Relaxed structures from a DFT study of an In vacancy near the interface of Al2O3 on In-terminated InP(001)

They can include metastable forms and reference structures, such as a clean host or a free molecule. Learned potentials proposed many of the starting structures, and made any amorphous part.

A periodic cell (Al58H2In55O98P48, charge +1), relaxed in r2SCAN:
261
Lattice="11.8136 0 0 0 11.8136 0 0.3338 0.4991 31.6408" pbc="T T T"
In 0.516 0.134 0.062
In 8.988 3.056 0.13
O 7.899 10.864 0.113
In 2.764 3.306 0.202
In 11.524 6.287 0.151
In 6.065 0.048 0.421
In 8.93 9.229 0.884
In 2.939 9.08 0.987
P 4.529 4.752 1.511
P 7.418 1.785 1.678
P 10.298 4.641 1.674
P 7.324 7.484 1.736
P 1.56 1.713 1.804
P 1.367 7.398 1.824
P 10.658 10.777 1.826
P 4.555 10.634 2.018
In 5.904 3.282 3.108
In 8.978 0.309 3.15
In 11.832 3.193 3.155
In 3.08 6.061 3.179
In 8.86 6.092 3.217
In 5.989 8.985 3.33
In 0.058 9.108 3.274
In 2.987 0.329 3.363
P 1.568 4.609 4.643
P 7.53 10.565 4.628
P 4.563 1.779 4.705
P 10.38 1.76 4.705
P 7.398 4.635 4.701
P 4.439 7.571 4.737
P 10.38 7.577 4.671
P 1.565 10.549 4.756
In 6.039 0.223 6.107
In 11.853 0.24 6.148
In 0.104 6.121 6.106
In 8.951 9.088 6.149
In 3.028 3.183 6.176
In 8.901 3.192 6.177
In 5.959 6.118 6.183
In 3.021 9.081 6.219
P 1.543 1.697 7.622
P 10.434 4.657 7.595
P 1.547 7.577 7.644
P 7.452 7.624 7.613
P 10.415 10.549 7.642
P 4.556 10.569 7.6
P 7.462 1.685 7.653
P 4.491 4.654 7.662
In 3.047 0.213 9.05
In 8.964 6.142 9.044
In 8.953 0.216 9.116
In 5.982 3.175 9.111
In 11.903 3.198 9.102
In 3.021 6.116 9.139
In 5.974 9.076 9.104
In 11.887 9.06 9.109
P 4.463 1.713 10.546
P 7.475 4.704 10.527
P 1.616 10.52 10.526
P 10.44 1.701 10.563
P 1.546 4.664 10.616
P 10.45 7.532 10.571
P 4.523 7.584 10.596
P 7.456 10.54 10.572
In 5.935 0.227 11.971
In 0.244 0.292 11.983
In 9.027 3.3 11.987
In 8.921 8.983 11.968
In 2.979 3.142 12.096
In 6.029 6.13 12.081
In 2.993 9.006 12.06
In 11.871 6.065 12.176
P 7.4 1.827 13.333
P 10.525 10.46 13.263
P 4.559 4.616 13.511
P 4.485 10.542 13.455
P 1.459 1.806 13.604
P 10.501 4.515 13.641
P 1.548 7.6 13.634
P 7.54 7.568 13.602
In 9.098 0.35 14.342
In 2.982 0.237 14.889
In 6.08 9.216 14.936
In 5.994 3.155 15.047
In 3.094 6.049 15.021
In 11.703 9.03 15.039
In 9.065 6.014 15.116
P 1.617 4.372 16.269
P 4.735 1.337 16.384
P 1.341 10.723 16.374
P 4.646 7.646 16.463
P 7.515 4.503 16.626
P 10.488 7.487 16.64
P 7.356 10.881 16.622
P 9.243 12.06 16.771
In 2.868 9.075 17.512
In 3.082 2.748 17.592
In 8.913 9.086 17.65
In 8.78 2.544 17.897
In 6.395 6.407 17.922
In 1.623 5.665 18.326
O 1.446 7.733 18.366
In 5.968 0.301 18.549
H 10.196 3.184 18.635
O 7.308 8.093 18.629
In 1.084 11.687 18.743
O 1.549 1.906 18.842
O 7.634 1.369 19.236
O 4.373 3.287 19.157
O 2.686 10.322 19.227
O 8.553 10.235 19.429
O 3.319 5.958 19.672
O 4.269 0.682 19.813
O 5.579 10.218 19.85
O 0.736 4.583 19.925
O 6.014 5.836 19.944
Al 0.81 8.298 19.869
O 11.154 9.236 19.948
Al 7.089 9.279 19.939
Al 4.593 4.781 19.989
Al 1.092 2.864 20.254
O 11.596 11.666 20.331
Al 10.022 10.699 20.381
Al 3.953 10.833 20.369
Al 4.318 2.222 20.801
O 11.767 7.056 20.849
Al 7.897 1.424 21.008
O 11.376 2.466 21.018
O 2.225 8.328 20.996
O 6.178 2.181 21.192
Al 3.059 6.816 21.188
O 9.485 0.486 21.349
O 2.555 2.904 21.264
Al 0.402 5.485 21.4
O 7.104 8.237 21.412
Al 6.166 6.705 21.532
O 4.69 4.034 21.591
Al 10.793 8.41 21.64
O 8.477 3.085 21.689
O 9.468 9.665 21.742
Al 11.323 0.823 21.907
O 3.138 10.625 21.991
Al 10.206 3.258 22.13
O 2.078 5.638 22.122
O 4.511 6.911 22.124
Al 6.653 3.675 22.166
O 7.243 11.949 22.169
O 4.209 1.137 22.393
O 10.838 4.91 22.362
O 1.205 0.897 22.606
Al 3.009 4.066 22.61
O 6.863 5.443 22.565
Al 2.086 9.253 22.555
O 9.727 7.413 22.668
O 0.272 9.137 22.663
Al 8.337 8.617 22.755
Al 5.888 1.065 22.855
Al 8.884 11.504 23.045
Al 2.797 12.078 23.07
O 10.766 11.508 23.309
O 10.924 2.292 23.436
O 6.425 2.687 23.616
Al 10.158 6.024 23.648
O 2.791 8.082 23.727
O 1.543 3.739 23.769
O 4.09 4.734 23.89
O 8.434 10.008 23.943
Al 1.014 2.044 23.998
Al 3.741 6.548 24.019
Al 11.74 10.272 24.019
O 7.518 7.719 24.074
O 8.737 1.142 24.156
O 1.768 10.36 24.215
Al 7.128 6.031 24.277
O 8.85 5.198 24.447
O 6.071 0.434 24.614
O 2.734 1.229 24.588
O 11.644 6.364 24.572
Al 7.244 1.742 24.843
Al 1.104 5.111 24.885
O 5.251 6.855 24.858
Al 10.221 1.627 25.095
Al 2.35 8.965 25.213
O 12.01 1.439 25.431
Al 4.985 4.492 25.392
O 6.712 4.759 25.434
O 2.541 5.968 25.384
Al 8.101 8.956 25.354
O 10.945 9.567 25.414
O 6.303 9.569 25.621
O 9.39 7.596 25.771
Al 8.452 4.132 25.903
Al 11.304 7.773 25.875
O 10.148 3.322 25.964
Al 3.646 1.367 26.102
O 4.574 2.923 26.145
Al 5.36 8.162 26.07
Al 6.03 11.239 26.081
O 7.755 2.511 26.282
O 3.676 8.747 26.323
O 1.195 8.315 26.35
O 9.674 0.466 26.483
O 0.993 4.275 26.457
O 4.515 11.783 26.775
O 8.547 9.727 26.938
Al 10.219 10.526 26.899
Al 0.708 0.975 27.014
O 4.456 5.297 26.994
Al 11.355 3.586 27.242
Al 2.581 5.074 27.154
O 11.06 6.526 27.187
O 6.55 7.439 27.23
O 12.022 11.169 27.23
O 2.348 1.427 27.339
Al 9.293 6.641 27.25
O 8.617 5.043 27.444
O 6.893 12.091 27.414
Al 8.384 1.285 27.605
Al 2.559 8.085 27.72
Al 4.782 3.626 27.904
O 11.492 1.994 28.049
O 1.896 6.425 28.098
Al 5.536 6.309 28.244
Al 7.641 8.851 28.289
O 3.042 3.786 28.381
O 10.786 9.419 28.418
Al 12.058 6.128 28.55
O 4.139 7.543 28.484
O 4.858 2.057 28.633
O 6.135 4.61 28.629
O 6.071 9.675 28.634
Al 5.355 12.149 28.551
O 8.823 7.467 28.679
O 8.561 2.67 28.781
O 11.639 4.428 28.82
O 1.977 9.519 28.829
Al 0.385 10.363 28.766
Al 7.865 4.246 28.909
Al 3.042 1.908 28.964
O 9.195 12.108 29.028
Al 10.631 1.223 29.426
O 3.664 11.937 29.362
Al 5.14 8.537 29.553
Al 10.008 8.391 29.687
O 11.461 7.111 29.798
O 8.464 9.534 29.797
O 6.087 7.075 29.906
O 11.78 11.713 29.886
Al 2.993 10.484 29.964
Al 8.033 11.206 30.003
O 6.433 12.018 30.018
O 1.717 2.153 30.155
Al 0.548 3.496 30.175
O 8.113 4.842 30.602
O 10.9 2.482 30.73
O 4.135 9.342 30.697
H 4.277 2.977 30.853
O 1.278 4.747 31.181
O 10.39 8.439 31.435
O 2.085 10.811 31.424
In 6.793 6.217 31.625

A periodic cell (Al58H2In55O98P48, charge +1), relaxed in r2SCAN:
261
Lattice="11.8136 0 0 0 11.8136 0 0.3338 0.4991 31.6408" pbc="T T T"
In 0.503 0.144 0.06
O 7.917 10.872 0.089
In 8.995 3.066 0.154
In 2.759 3.318 0.207
In 11.516 6.303 0.156
In 6.084 0.048 0.419
In 8.937 9.244 0.894
In 2.939 9.1 0.998
P 4.538 4.743 1.544
P 7.434 1.777 1.706
P 10.315 4.648 1.697
P 1.57 1.712 1.811
P 1.377 7.403 1.841
P 7.338 7.487 1.755
P 10.665 10.781 1.86
P 4.576 10.635 2.033
In 5.923 3.277 3.145
In 8.993 0.309 3.206
In 0.044 3.194 3.184
In 3.094 6.07 3.212
In 8.873 6.097 3.246
In 0.071 9.108 3.31
In 3.005 0.331 3.382
In 6.003 8.985 3.364
P 4.581 1.769 4.749
P 1.594 4.607 4.691
P 7.422 4.634 4.742
P 10.398 7.572 4.718
P 7.541 10.557 4.686
P 10.413 1.766 4.753
P 4.462 7.567 4.788
P 1.59 10.548 4.793
In 0.073 0.237 6.199
In 6.049 0.217 6.172
In 3.059 3.179 6.229
In 8.936 3.203 6.227
In 0.119 6.11 6.157
In 5.991 6.115 6.237
In 8.97 9.078 6.206
In 3.044 9.082 6.272
P 1.571 1.697 7.69
P 7.514 1.675 7.699
P 4.548 4.628 7.731
P 10.452 4.668 7.688
P 1.564 7.567 7.701
P 7.49 7.603 7.698
P 10.444 10.543 7.698
P 4.566 10.565 7.684
In 3.059 0.212 9.142
In 8.991 0.211 9.183
In 0.1 3.178 9.169
In 6.066 3.16 9.181
In 3.053 6.099 9.168
In 8.994 6.147 9.17
In 11.898 9.04 9.167
In 6.02 9.08 9.169
P 4.56 1.681 10.607
P 4.557 7.559 10.633
P 1.561 10.537 10.607
P 10.495 1.662 10.679
P 1.589 4.634 10.672
P 7.585 4.63 10.68
P 10.451 7.58 10.727
P 7.515 10.537 10.659
In 3.037 9.049 12.025
In 6.024 0.219 12.083
In 3.041 3.076 12.096
In 6.065 6.103 12.103
In 0.199 0.221 12.177
In 9.075 3.146 12.171
In 0.166 6.111 12.178
In 8.966 9.087 12.173
P 4.547 4.617 13.533
P 4.55 10.463 13.477
P 1.584 1.735 13.63
P 7.452 1.781 13.567
P 7.516 7.555 13.649
P 1.546 7.698 13.635
P 10.396 10.61 13.682
P 10.537 4.65 13.818
In 3.085 11.988 14.842
In 3.067 6.123 14.906
H 0.171 2.554 14.966
In 5.959 9.04 15.002
In 5.978 3.227 15.112
In 8.775 12.043 15.056
In 8.917 6.061 15.183
In 11.75 9.021 15.167
P 11.351 3.673 15.665
P 1.531 4.526 16.279
P 4.691 1.409 16.414
P 1.415 10.736 16.404
P 4.547 7.495 16.526
P 7.249 10.636 16.506
P 7.55 4.505 16.732
P 10.49 7.394 16.748
In 8.759 2.126 17.378
In 2.997 2.773 17.58
In 2.884 9.042 17.556
In 8.862 9.076 17.631
In 6.368 6.385 17.973
In 0.582 5.938 18.099
O 1.387 7.82 18.392
In 5.974 12.099 18.46
O 7.287 8.09 18.642
O 1.438 1.973 18.763
In 1.126 11.71 18.755
O 7.745 1.31 19.083
O 4.316 3.333 19.092
O 2.664 10.295 19.277
O 8.566 10.25 19.4
O 3.307 6.018 19.639
O 4.232 0.698 19.746
O 0.578 4.663 19.815
O 5.585 10.256 19.823
Al 4.513 4.828 19.947
Al 0.86 8.412 19.922
Al 7.091 9.302 19.937
O 6.005 5.813 19.965
O 11.166 9.299 19.968
Al 1.031 2.954 20.179
O 11.589 11.725 20.288
Al 10.022 10.727 20.37
Al 3.96 10.862 20.368
Al 4.31 2.259 20.716
O 11.755 7.109 20.799
Al 7.913 1.445 20.896
O 6.196 2.2 21.046
O 11.333 2.512 20.952
O 2.243 8.363 21.043
Al 3.05 6.823 21.134
O 2.495 2.965 21.18
O 9.487 0.507 21.308
Al 0.382 5.534 21.355
O 7.076 8.254 21.405
O 4.667 4.017 21.537
Al 6.132 6.715 21.529
O 8.475 3.107 21.607
Al 10.779 8.446 21.631
O 9.439 9.693 21.727
Al 11.313 0.869 21.881
O 3.156 10.662 22.005
Al 10.187 3.296 22.095
Al 6.641 3.689 22.068
O 2.043 5.651 22.075
O 4.481 6.925 22.134
O 7.241 11.965 22.078
O 4.213 1.199 22.313
O 10.828 4.947 22.33
O 6.849 5.446 22.538
O 1.203 0.933 22.564
Al 2.987 4.087 22.563
Al 2.097 9.285 22.593
O 9.718 7.438 22.653
Al 8.313 8.627 22.742
O 0.267 9.156 22.651
Al 5.895 1.076 22.776
Al 8.874 11.507 22.996
Al 2.811 12.15 23.013
O 10.762 11.52 23.272
O 10.915 2.304 23.383
O 6.436 2.683 23.511
Al 10.153 6.047 23.635
O 1.53 3.756 23.738
O 4.072 4.751 23.844
O 2.79 8.106 23.753
O 8.406 10.023 23.923
Al 1.007 2.063 23.97
Al 3.734 6.568 23.981
Al 11.726 10.288 24.011
O 8.729 1.149 24.102
O 7.501 7.718 24.058
Al 7.134 6.019 24.246
O 1.742 10.361 24.231
O 8.848 5.198 24.419
O 6.066 0.443 24.546
O 2.738 1.266 24.541
O 11.638 6.379 24.561
Al 7.233 1.761 24.771
Al 1.098 5.12 24.866
O 5.231 6.835 24.865
Al 10.207 1.626 25.057
Al 2.336 8.979 25.237
Al 8.084 8.963 25.339
O 11.998 1.433 25.39
Al 4.956 4.561 25.373
O 6.7 4.753 25.401
O 2.539 5.964 25.371
O 10.927 9.574 25.401
O 6.281 9.572 25.602
O 9.376 7.597 25.755
O 10.138 3.32 25.935
Al 8.439 4.13 25.882
Al 11.294 7.781 25.873
Al 6.013 11.258 26.028
Al 3.637 1.403 26.068
O 4.554 2.966 26.111
Al 5.344 8.161 26.065
O 7.741 2.503 26.226
O 3.664 8.745 26.346
O 9.659 0.464 26.442
O 0.976 4.279 26.435
O 1.178 8.322 26.365
O 4.502 11.809 26.72
O 8.531 9.727 26.924
Al 10.203 10.53 26.888
Al 0.693 0.979 26.983
O 4.443 5.322 27
Al 2.566 5.079 27.142
Al 11.339 3.59 27.223
O 11.045 6.529 27.179
Al 9.278 6.643 27.238
O 6.527 7.448 27.235
O 12.005 11.177 27.222
O 2.332 1.438 27.301
O 8.603 5.042 27.424
O 6.876 12.088 27.379
Al 8.369 1.283 27.562
Al 2.548 8.086 27.739
Al 4.772 3.638 27.879
O 11.476 1.994 28.022
O 1.879 6.425 28.094
Al 5.519 6.318 28.258
Al 7.623 8.853 28.279
O 3.028 3.785 28.357
O 10.775 9.419 28.407
Al 12.04 6.129 28.545
O 4.12 7.545 28.517
Al 5.351 12.152 28.526
O 4.845 2.06 28.595
O 6.126 4.616 28.623
O 6.057 9.681 28.636
O 8.543 2.667 28.733
O 8.809 7.468 28.667
O 11.631 4.425 28.804
O 1.961 9.524 28.839
Al 0.37 10.37 28.76
Al 3.028 1.912 28.933
Al 7.855 4.243 28.899
O 9.189 12.105 28.989
O 3.655 11.937 29.327
Al 10.618 1.229 29.406
Al 5.134 8.545 29.568
Al 9.993 8.396 29.678
O 11.437 7.102 29.799
O 8.453 9.537 29.78
O 6.084 7.081 29.92
O 11.762 11.717 29.884
Al 2.987 10.496 29.964
Al 8.03 11.211 29.982
O 6.432 12.033 30.004
O 1.708 2.151 30.135
Al 0.544 3.498 30.163
O 8.11 4.825 30.602
O 10.887 2.487 30.714
O 4.131 9.361 30.706
H 4.269 3.027 30.826
O 1.269 4.746 31.176
O 10.39 8.462 31.425
O 2.092 10.836 31.429
In 6.792 6.213 31.637

A periodic cell (Al58H2In55O98P48, charge +1), relaxed in r2SCAN:
261
Lattice="11.8136 0 0 0 11.8136 0 0.3338 0.4991 31.6408" pbc="T T T"
In 0.504 0.162 0.054
In 8.993 3.077 0.148
O 7.903 10.881 0.089
In 2.756 3.334 0.211
In 11.515 6.314 0.155
In 6.075 0.065 0.412
In 8.931 9.257 0.888
In 2.936 9.117 0.992
P 4.523 4.776 1.548
P 7.42 1.8 1.702
P 10.301 4.67 1.697
P 1.547 1.741 1.817
P 1.364 7.431 1.842
P 7.324 7.512 1.758
P 10.65 10.809 1.856
P 4.561 10.664 2.032
In 5.908 3.304 3.14
In 8.974 0.335 3.206
In 11.837 3.226 3.194
In 3.079 6.104 3.218
In 8.86 6.122 3.246
In 0.055 9.137 3.305
In 2.986 0.361 3.378
In 5.988 9.015 3.365
P 4.554 1.807 4.746
P 1.565 4.655 4.703
P 7.398 4.668 4.742
P 10.376 7.609 4.718
P 7.512 10.597 4.697
P 10.377 1.804 4.762
P 4.437 7.611 4.798
P 1.563 10.588 4.792
In 6.009 0.257 6.18
In 11.852 0.272 6.195
In 3.034 3.221 6.226
In 8.896 3.239 6.242
In 0.095 6.166 6.174
In 5.971 6.154 6.235
In 8.944 9.113 6.206
In 3.017 9.135 6.278
P 1.542 1.733 7.681
P 7.452 1.722 7.722
P 4.517 4.676 7.73
P 10.415 4.719 7.691
P 1.522 7.653 7.725
P 7.455 7.652 7.701
P 4.52 10.622 7.711
P 10.405 10.588 7.703
In 11.879 3.211 9.142
In 3.039 6.177 9.147
In 8.923 0.232 9.18
In 3.005 0.27 9.171
In 5.997 3.204 9.213
In 8.963 6.207 9.177
In 5.986 9.13 9.176
In 11.86 9.13 9.213
P 10.433 1.707 10.638
P 1.541 4.714 10.61
P 4.52 7.626 10.65
P 4.479 1.728 10.672
P 7.542 4.684 10.67
P 10.396 7.665 10.744
P 7.456 10.579 10.689
P 1.499 10.652 10.7
In 5.986 0.269 12.137
In 8.999 3.161 12.139
In 3.021 3.272 12.074
In 6.057 6.177 12.104
In 11.936 6.168 12.136
In 2.988 9.102 12.053
In 11.799 0.26 12.236
In 8.921 9.162 12.234
P 4.548 4.689 13.537
P 4.445 10.554 13.517
P 7.464 1.764 13.58
P 1.521 7.699 13.633
P 1.452 1.941 13.654
P 10.666 4.521 13.7
P 7.539 7.544 13.688
P 10.272 10.706 13.801
In 3.055 6.146 14.942
In 2.985 0.24 14.976
P 11.912 3.141 15.018
In 5.927 9.078 15.011
In 5.981 3.222 15.055
In 11.712 9.045 15.112
In 8.983 5.925 15.167
In 8.853 0.525 15.359
P 1.562 4.421 16.192
P 4.705 1.431 16.394
P 1.37 10.692 16.432
P 4.564 7.485 16.53
P 7.239 10.664 16.469
P 7.549 4.435 16.687
P 10.465 7.383 16.686
In 9.004 2.28 17.619
In 3.043 2.769 17.607
In 2.863 8.971 17.563
In 8.825 9.08 17.579
In 0.42 5.833 17.997
In 6.415 6.338 17.956
O 1.36 7.688 18.344
H 10.293 3.102 18.45
In 6.041 12.06 18.437
O 7.304 8.056 18.626
O 1.49 1.932 18.765
In 1.154 11.678 18.78
O 7.769 1.286 19.089
O 4.372 3.308 19.097
O 2.714 10.272 19.238
O 8.588 10.217 19.378
O 3.383 6.001 19.612
O 4.285 0.672 19.723
O 0.616 4.638 19.77
O 5.618 10.216 19.83
Al 4.566 4.802 19.948
Al 0.834 8.306 19.872
Al 7.117 9.266 19.927
O 11.188 9.261 19.943
O 6.067 5.771 19.957
Al 1.054 2.925 20.161
Al 4 10.837 20.345
O 11.61 11.687 20.298
Al 10.04 10.696 20.356
Al 4.341 2.226 20.711
O 11.726 7.057 20.786
Al 7.931 1.421 20.893
O 11.379 2.487 20.971
O 2.226 8.316 20.992
O 6.216 2.175 21.058
Al 3.076 6.796 21.098
O 2.523 2.941 21.164
O 9.507 0.483 21.302
Al 0.4 5.492 21.323
O 7.105 8.223 21.396
O 4.694 3.994 21.539
Al 6.159 6.69 21.517
O 8.494 3.083 21.612
Al 10.791 8.416 21.62
O 9.457 9.66 21.708
Al 11.335 0.841 21.877
O 2.062 5.624 22.035
O 3.161 10.63 21.967
Al 10.209 3.267 22.087
Al 6.665 3.668 22.07
O 4.501 6.909 22.11
O 7.263 11.949 22.087
O 4.229 1.154 22.305
O 10.851 4.918 22.316
Al 3.008 4.067 22.546
O 6.869 5.428 22.538
Al 2.1 9.253 22.542
O 1.22 0.908 22.565
O 0.277 9.125 22.642
O 9.732 7.416 22.654
Al 8.333 8.608 22.736
Al 5.913 1.059 22.776
Al 8.89 11.501 22.995
Al 2.822 12.106 23.013
O 10.777 11.501 23.265
O 10.929 2.29 23.389
O 6.449 2.67 23.516
Al 10.176 6.019 23.617
O 1.55 3.741 23.728
O 2.798 8.088 23.718
O 4.084 4.743 23.832
O 8.429 10.008 23.911
Al 1.026 2.047 23.962
Al 3.749 6.557 23.956
Al 11.745 10.27 23.995
O 8.748 1.136 24.109
O 7.511 7.71 24.056
Al 7.159 6.008 24.238
O 1.765 10.353 24.197
O 8.867 5.189 24.416
O 2.757 1.248 24.535
O 6.082 0.434 24.551
O 11.65 6.362 24.554
Al 7.25 1.75 24.773
Al 1.115 5.107 24.853
O 5.238 6.826 24.854
Al 10.224 1.626 25.059
Al 2.351 8.965 25.203
Al 8.098 8.96 25.331
O 12.015 1.434 25.391
Al 4.967 4.57 25.365
O 6.713 4.754 25.401
O 2.553 5.959 25.357
O 10.944 9.571 25.393
O 6.295 9.571 25.597
O 9.386 7.599 25.753
O 10.15 3.32 25.938
Al 8.452 4.129 25.882
Al 11.304 7.774 25.858
Al 5.357 8.156 26.047
Al 6.026 11.254 26.034
Al 3.649 1.405 26.062
O 4.559 2.975 26.108
O 7.754 2.501 26.226
O 1.193 8.32 26.34
O 3.676 8.744 26.32
O 9.675 0.468 26.45
O 0.99 4.279 26.429
O 4.516 11.816 26.727
O 8.542 9.732 26.916
Al 10.217 10.53 26.878
Al 0.705 0.983 26.983
O 4.451 5.33 26.996
Al 2.574 5.087 27.133
Al 11.354 3.596 27.22
O 11.055 6.536 27.176
Al 9.288 6.649 27.235
O 6.533 7.453 27.23
O 12.018 11.18 27.219
O 2.344 1.446 27.298
O 8.614 5.047 27.421
O 6.888 12.091 27.384
Al 8.379 1.288 27.564
Al 2.557 8.097 27.719
Al 4.779 3.648 27.874
O 11.49 2.002 28.024
O 1.888 6.435 28.083
Al 5.522 6.328 28.252
Al 7.63 8.862 28.271
O 3.035 3.797 28.357
O 10.782 9.429 28.406
Al 12.05 6.141 28.542
O 4.125 7.56 28.506
Al 5.354 12.165 28.521
O 4.852 2.074 28.599
O 6.131 4.626 28.62
O 6.067 9.69 28.635
O 8.55 2.678 28.736
O 8.815 7.475 28.664
O 11.642 4.436 28.8
O 1.969 9.534 28.829
Al 0.376 10.379 28.758
Al 3.035 1.925 28.929
Al 7.86 4.254 28.895
O 9.19 12.119 28.999
O 3.658 11.95 29.326
Al 10.622 1.24 29.403
Al 5.136 8.557 29.561
Al 9.996 8.406 29.675
O 11.445 7.114 29.797
O 8.458 9.546 29.776
O 6.081 7.09 29.918
O 11.768 11.729 29.881
Al 2.99 10.508 29.956
Al 8.026 11.219 29.979
O 6.428 12.043 30.002
O 1.718 2.167 30.139
Al 0.548 3.511 30.16
O 8.108 4.839 30.601
O 10.892 2.5 30.713
O 4.133 9.373 30.703
H 4.279 3.034 30.851
O 1.267 4.761 31.177
O 10.385 8.468 31.426
O 2.09 10.85 31.421
In 6.789 6.228 31.635
